Computed values

Q: What does PBEsol on HSE06 geometries give for Au on Al's site in wurtzite AlN in P63mc (charge 0, spin 1, about C1 symmetry, nucleus: Al with 4 N at 1.86 to 1.89 Å, 3.25 Å from the atom with the most spin)?
A: The quadrupole coupling eQVzz/h of ²⁷Al is -2.78 MHz and the net spin on the atom (in its Voronoi cell) is 0.002 electrons.